Computed values

5-layer stack of H-MoTe2 in AbA BcB CaC AbA CaC stacking, stacking order: bottom → top, anions: uppercase by rev-vdW-DF2 (remark: not checked against measurements; sensitive to the choice of valence shells) -> interlayer gap d between layers 1 and 2 from the bottom, measured between facing atomic planes 3.437 Å, interlayer gap d between layers 2 and 3 from the bottom, measured between facing atomic planes 3.439 Å, interlayer gap d between layers 3 and 4 from the bottom, measured between facing atomic planes 3.442 Å, interlayer gap d between layers 4 and 5 from the bottom, measured between facing atomic planes 3.440 Å
AbA–BcB–CaC–BcB–AbA–BcB-stacked 6-layer WSe<sub>2</sub> slab, stacking order: bottom → top, anions: uppercase by LDA (remark: not checked against measurements) -> interlayer gap d between layers 1 and 2 from the bottom, measured between facing atomic planes 3.077 Å, interlayer gap d between layers 2 and 3 from the bottom, measured between facing atomic planes 3.086 Å, interlayer gap d between layers 3 and 4 from the bottom, measured between facing atomic planes 3.088 Å, interlayer gap d between layers 4 and 5 from the bottom, measured between facing atomic planes 3.088 Å, interlayer gap d between layers 5 and 6 from the bottom, measured between facing atomic planes 3.079 Å
a 3-layer stack of α-In2Se3-type In2S3 (fourfold side down) in AbBcA BcCaB CaAbC stacking, sites lettered from the bottom, anions in capitals by LDA (remark: not checked against measurements; rough, as the gap is nearly or fully closed) -> interlayer gap d between layers 1 and 2 from the bottom, measured between facing atomic planes 2.715 Å, interlayer gap d between layers 2 and 3 from the bottom, measured between facing atomic planes 2.710 Å
a 6-layer stack of MoS2 in AbA BcB CaC AbA CaC AbA stacking, sites lettered from the bottom, anions in capitals by LDA (remark: not checked against measurements) -> interlayer gap d between layers 1 and 2 from the bottom, measured between facing atomic planes 2.888 Å, interlayer gap d between layers 2 and 3 from the bottom, measured between facing atomic planes 2.897 Å, interlayer gap d between layers 3 and 4 from the bottom, measured between facing atomic planes 2.899 Å, interlayer gap d between layers 4 and 5 from the bottom, measured between facing atomic planes 2.899 Å, interlayer gap d between layers 5 and 6 from the bottom, measured between facing atomic planes 2.890 Å
4-layer GaSe slab stacked AbbA BaaB AccA CaaC from bottom to top, stacking order: bottom → top, anions: uppercase by r²SCAN+rVV10 -> interlayer gap d between layers 1 and 2 from the bottom, measured between facing atomic planes 3.328 Å, interlayer gap d between layers 2 and 3 from the bottom, measured between facing atomic planes 3.295 Å, interlayer gap d between layers 3 and 4 from the bottom, measured between facing atomic planes 3.327 Å